GGA-PBEsol gives Fe substituting for Mn in PdBi2MnO6 in R3 (1 in 4) (remark: not the ground state; doubtful) a substitution energy of 1.28 eV.